Simulation summary

We ran PET-OMat-S+D3(BJ) (machine-learned potential) on alpha-Bi2Te3 (under uniaxial strain of -3.6% in the [1-100] direction, other dimensions fixed) and found that its strain energy is 9.540 meV atom⁻¹ and its axial stress under uniaxial loading (tensile positive) is -2.579 GPa.

When CsAuCdSe2 (Cmme, no. 67) (under biaxial strain of +0.75% in the (001) plane) is calculated with DFT-r2SCAN, the strain energy is 0.256 meV atom⁻¹ and the mean in-plane stress σ∥ (positive = tensile) is 0.171 GPa.

When HfSnS2Te2 (P3m1) (+3% uniaxial strain along [11-20]) is calculated with rVV10 (remark: doubtful: two programs disagree under rVV10), the strain energy is 3.658 meV atom⁻¹.

We ran DFT-r2SCAN on ordered Zn2Se0.5S0.5Po (I-4, no. 82) (+3% uniaxial strain parallel to [110]) and found that its strain energy is 4.539 meV atom⁻¹ and its axial stress under uniaxial loading (tensile positive) is 1.846 GPa.

When Ga2AlN3 (P3m1) (+2% uniaxial strain along [0001]) is calculated with DFT-r2SCAN, the strain energy is 5.294 meV atom⁻¹ and the axial stress under uniaxial loading (tensile positive) is 7.859 GPa.

When SrMgAgSn2 (I-4m2) (-3% uniaxial strain along [001]) is calculated with r2SCAN+D3(BJ)+SOC (remark: doubtful), the strain energy is 6.324 meV atom⁻¹.

When SiTe2 (Ibam, no. 72) (under biaxial strain of -0.75% in the (001) plane) is calculated with vdW-DF-cx, the strain energy is 0.522 meV atom⁻¹ and the mean in-plane stress σ∥ (positive = tensile) is -0.282 GPa.

When MgNaAgSnS4 (I-4, no. 82) (under uniaxial strain of +2.4% in the [001] direction, other dimensions fixed) is calculated with DFT-r2SCAN, the strain energy is 2.270 meV atom⁻¹ and the axial stress under uniaxial loading (tensile positive) is 1.212 GPa.

We ran MS0 on ThO2 (Fm-3m, no. 225) (-2.25% uniaxial strain parallel to [111]) and found that its strain energy is 5.037 meV atom⁻¹ and its axial stress under uniaxial loading (tensile positive) is -4.830 GPa.

When CuZn3Te4 (P-43m, no. 215) (under biaxial strain of -2% in the (110) plane) is calculated with MACE-MPA-0 (machine-learned potential), the strain energy is 4.937 meV atom⁻¹ and the mean in-plane stress σ∥ (positive = tensile) is -1.339 GPa.

We ran r2SCAN+D3(BJ) on ordered InSe0.75S0.25 (R3m, no. 160) (under uniaxial strain of +1% in the [11-20] direction, other dimensions fixed) and found that its strain energy is 0.647 meV atom⁻¹ and its axial stress under uniaxial loading (tensile positive) is 0.715 GPa.

When Te2Se (R3m, no. 160) (under biaxial strain of -2% in the (0001) plane) is calculated with rev-vdW-DF2, the strain energy is 5.733 meV atom⁻¹ and the mean in-plane stress σ∥ (positive = tensile) is -1.526 GPa.

When Sn4TiS4Se6 (P3m1, no. 156) (+2.25% (0001) biaxial strain, out-of-plane dimension fixed) is calculated with rVV10, the strain energy is 9.982 meV atom⁻¹ and the mean in-plane stress σ∥ (positive = tensile) is 2.713 GPa.

When LaNi3Cu2 (P6/mmm, no. 191) (under biaxial strain of -1.2% in the (0001) plane) is calculated with PET-OMat-S (machine-learned potential), the strain energy is 2.980 meV atom⁻¹ and the mean in-plane stress σ∥ (positive = tensile) is -2.727 GPa.

When wurtzite MgSe (P63mc) (+1% biaxial strain in the (0001) plane) is calculated with PBEsol+D3(BJ), the strain energy is 1.061 meV atom⁻¹ and the mean in-plane stress σ∥ (positive = tensile) is 0.687 GPa.

When ordered Mg0.5Cd0.5S (R3m, no. 160) (under biaxial strain of +1.5% in the (0001) plane) is calculated with DFT (LDA), the strain energy is 3.226 meV atom⁻¹ and the mean in-plane stress σ∥ (positive = tensile) is 1.586 GPa.

We ran DFT-r2SCAN on ordered CuIn0.5Ga0.5SeTe (C2, no. 5) (under biaxial strain of -1.5% in the (001) plane) and found that its strain energy is 3.929 meV atom⁻¹ and its mean in-plane stress σ∥ (positive = tensile) is -1.633 GPa.

We ran DFT (LDA) on ordered Al1.5Ga0.5CO (Fmm2, no. 42) (+1.6% uniaxial strain parallel to [010]) and found that its strain energy is 2.004 meV atom⁻¹ and its axial stress under uniaxial loading (tensile positive) is 3.587 GPa.

When YScAl2N4 (R3m, no. 160) (under biaxial strain of -0.8% in the (10-10) plane) is calculated with SevenNet-0 (machine-learned potential), the strain energy is 0.874 meV atom⁻¹ and the mean in-plane stress σ∥ (positive = tensile) is -1.679 GPa.

When PbCO2Cl (C2/m, no. 12) (under biaxial strain of -2% in the (010) plane) is calculated with DFT-r2SCAN, the strain energy is 3.938 meV atom⁻¹ and the mean in-plane stress σ∥ (positive = tensile) is -2.022 GPa.

When ordered Sr0.5Ca0.5BiO3 (R3, no. 146) (-2.25% (10-10) biaxial strain, out-of-plane dimension fixed) is calculated with PET-MAD-S 1.6 (machine-learned potential), the strain energy is 10.39 meV atom⁻¹ and the mean in-plane stress σ∥ (positive = tensile) is -5.139 GPa.

We ran SevenNet-0 (machine-learned potential) on tetragonal BaMoO4 (+1.6% uniaxial strain parallel to [100]) and found that its strain energy is 0.632 meV atom⁻¹ and its axial stress under uniaxial loading (tensile positive) is 0.734 GPa.

We ran DFT-PBEsol on CsAg2RhF6 (R-3, no. 148) (+1.6% uniaxial strain parallel to [11-20]) and found that its strain energy is 0.380 meV atom⁻¹ and its axial stress under uniaxial loading (tensile positive) is 0.445 GPa.

When ordered Sc0.6Ga0.2Al0.2N (R3m, no. 160) (-1.5% uniaxial strain parallel to [0001]) is calculated with PET-OMat-S (machine-learned potential), the strain energy is 2.476 meV atom⁻¹ and the axial stress under uniaxial loading (tensile positive) is -3.895 GPa.